crystal; symmetry; functional; remark; excess enthalpy over a mechanical mixture of Cmmm CrNi5 and Cmmm VNi5 [meV atom⁻¹]
VCrNi10; C2/m; optB86b-vdW; doubtful: it includes the strain energy of another functional's geometry; -0.680